Simulation summary

- Sr9O7 in P-3m1: DFT (PBEsol) smallest principal value of the phonon-limited resistivity tensor at 300 K 41.49 μΩ·cm, resistivity anisotropy ρ$_{max}$/ρ$_{min}$ 140.93, electron-phonon resistivity at 77 K in the Ziman approximation 9.06 μΩ·cm, phonon-limited (1/ρ)(dρ/dT) at T = 300 K 0.375 % per K, electron momentum relaxation time at 300 K (Drude model) 26.5 fs, plasma frequency (PBEsol) 1.73 eV
- tetragonal MnFeNi$_6$ in P4/mmm: DFT (PBEsol) smallest principal value of the phonon-limited resistivity tensor at 300 K 2.79 μΩ·cm
- tetragonal Fe$_5$Co$_4$Al in P4/m: DFT (PBEsol) smallest principal value of the phonon-limited resistivity tensor at 300 K 4.26 μΩ·cm, mean current spin polarization ⟨P⟩ (e-ph scattering only) 89 %, magnitude of the average transport spin polarization (electron–phonon scattering only) 89 %, maximum current spin polarization in any direction (electron–phonon scattering only) 90 %
- tetragonal ScCuAl$_4$ in I4/mmm: r2SCAN meta-GGA smallest principal value of the phonon-limited resistivity tensor at 300 K 7.25 μΩ·cm, resistivity anisotropy ρ$_{max}$/ρ$_{min}$ 1.68, ρ$_{ph}$(77 K) from Ziman's formula with r2SCAN 0.92 μΩ·cm, r2SCAN phonon-limited TCR at 300 K 0.392 % per K, Drude mean free time of electrons at 300 K from the r2SCAN functional 19.8 fs, r2SCAN plasma frequency 5.43 eV